First-principles data

compound	case	method	remark	shift of the electron barrier (positive if the effective work function rises) [eV]
C on N's site in a stack of monoclinic HfO2(010) between TiN(001) electrodes with 7.5 more O per nm²	in the electrode's outer plane at interface 1, at a site bonded to 5 Ti, 9.4×10¹³ per cm²	HSE	one site in one model; only its sign was checked against measurements	0.07